CeAcTaN4 (Cmcm) was studied in r2SCAN, where its r2SCAN gap without the coupling equals 0.59 eV.
Within r2SCAN+rVV10, trigonal Rb3P2Cl9 (P-3m1) is found to have an energy of formation of -1.47 eV/atom.
tetragonal Sc5CuIn4 (P4/mmm) was studied in r2SCAN, where its states at the Fermi level equals 0.58 per eV per atom.
orthorhombic ZrTi2Ge (Cmcm) was studied in r2SCAN, where its field gradient Vzz (Zr) equals -6.47 ×10²¹ V/m², its field gradient's asymmetry (Zr) equals 0.46, its quadrupole coupling size (Zr) equals 27.5 MHz, its highest NQR line (Zr) equals 7.95 MHz, its field gradient Vzz (Ti) equals 1.67 ×10²¹ V/m² and its field gradient's asymmetry (Ti) equals 0.41.